Simulation summary

ScCdAu4 (F-43m) by DFT (r2SCAN) -> formation energy per atom -0.33 eV/atom
Sc2GeO5 (Cmc21) by DFT-PBEsol -> lowest zone-center optical phonon frequency (negative if imaginary) 57.56 cm^-1, relative permittivity εr (electronic contribution, averaged over directions) 4.288, mean long-wavelength refractive index 2.071